{"formula": "SnO2", "sg": "P3121", "xc": "PBE0@PBE", "calculated energy band gap [eV]": 4.13, "measured": "SnO2 (phase not stated): band gap = 3.6 eV (macroscopic bulk)"}
{"formula": "magnesium cadmium zinc sulfide MgCd3Zn2S6", "sg": "P3m1", "xc": "PET-OMat-S (machine-learned potential)", "E_f [eV atom⁻¹]": -0.81}
{"formula": "CrTiCN", "sg": "Cm", "xc": "revPBE", "remark": "doubtful: it includes the strain energy of another functional's geometry", "E_f [eV atom⁻¹]": -0.83}
{"formula": "ordered Sc0.5Al0.5N", "sg": "P4/mmm", "case": "under biaxial strain of +1% in the (001) plane", "xc": "GGA-PBE", "length of lattice vector a [angstrom]": 3.093, "c-axis length [angstrom]": 4.321, "ρ [g/cm³]": 4.014, "average nearest-neighbour interatomic distance [angstrom]": 2.161, "shortest bond length from Sc to its first coordination sphere [angstrom]": 2.161, "maximum first-shell Sc–neighbour separation r_max [angstrom]": 2.187}